(001) silicon with a SiO2 overlayer, Si dangling bond (backed by three Si, a centre of the Pb family) near the interface, 0.9 Å into the Si from interface 1, total charge 0, reaction: Si• + H2 → Si-H + H; LC-ωPBE + transition-state theory with a kT/h prefactor (remark: one path at one site in one model; the released atom ends up bonded, not free; the products have a lower arrangement; the same calculation in HSE06 missed its lab check); log10 of the zero-point-corrected reverse rate per second (at 125 °C) 4.9; log10 of the zero-point-corrected reverse rate per second (at 400 °C) 8.4
DB_Si (back-bonded to 1 Ge + 1 O + 1 Si) in the near-interface region of SiO2/Si0.5Ge0.5(001) with Si0.5Ge0.5 strained in plane to Si, 0.7 Å into the Si0.5Ge0.5 from interface 2, total charge 0, reaction: Si• + H2O → Si-OH + H; HSE06 + transition-state theory with a kT/h prefactor (remark: one path at one site in one model; the bonds that change differ from those named; the released atom ends up bonded, not free; only one step of a longer route, starting from an intermediate; not checked against measurements); log10 of the zero-point-corrected reverse rate per second (at 125 °C) 4.2; log10 of the zero-point-corrected reverse rate per second (at 400 °C) 8.0